| compound | space group | system | functional | remark | result |
|---|---|---|---|---|---|
| rhombohedral calcium gallium bromide (CaGaBr3) | R-3c | (11-23) surface plane | r²SCAN | perhaps lowered by a distortion | surface energy 0.2 J/m² |
| hexagonal Sr-La-Al compound SrLaAl | P63/mmc | - | r²SCAN | - | density 4.18 g/cm³; energy above competing phases 211 meV/atom; cohesive energy 3.21 eV/atom; states at Fermi level 0.82 per eV per atom |
| Sc2TaOs5B2 | P4/mbm | - | r²SCAN | - | volume 14 Å³ per atom |
| Ti3Mn3C | Fd-3m | - | GGA-PBEsol | - | density 6.31 g/cm³; energy above competing phases 76 meV/atom; states at Fermi level 0.79 per eV per atom |